formula & symmetry & system & theory & remark & result & observed \\
\hline
MgGa$_2$GeO$_6$ & #146 & - & r2SCAN & - & m$_e$* 0.29 m_0 & - \\
NaCdAsO$_4$ & #82 & - & PBEsol & - & reciprocal of the direction-averaged inverse hole effective mass 5.364 m_0; Hill-averaged shear modulus G$_H$ 14.50 GPa; aggregate Young's modulus Y (VRH) 38.17 GPa; single-crystal elastic constant C11 50.69 GPa; single-crystal elastic constant C12 31.47 GPa & - \\
Pt4Cu3 & I4/mmm & - & EAM (force field) & - & single-crystal elastic constant C44 88.85 GPa; ν$_H$ 0.359; speed of sound (longitudinal, polycrystalline) 3.990 km/s; S-wave velocity of the polycrystalline material 1.869 km/s; Debye temperature Θ$_D$ from the average sound velocity 264.6 K & - \\
CaPdSn$_2$ & #62 & - & PET-OMAD-S (machine-learned potential) & - & mean atomic volume 22.7 Å³ per atom & - \\
Ni$_4$Zn$_5$ & #139 & - & PBEsol & - & heat of formation -0.18 eV per atom & - \\
MgScRhPt & #129 & - & r2SCAN & doubtful & ΔE relative to the F$\bar{4}$3m configuration -11.88 meV per atom & - \\
Ta$_2$O$_5$ & #12 & at 12 GPa & HSE06 & - & strong optical absorption onset E$_{onset}$ at 10 μm⁻¹ 4.808 eV; index of refraction n for 589 nm light 2.112; imaginary part of the refractive index at 589 nm 0.000; index of refraction n for 193 nm light 2.341 & Ta2O5 (phase not stated) at ambient pressure: refractive index 2.24 (single crystal, at 514.5 nm) \\
orthorhombic CaZrO$_3$ & - & - & HSE06 & - & calculated band gap 5.70 eV & - \\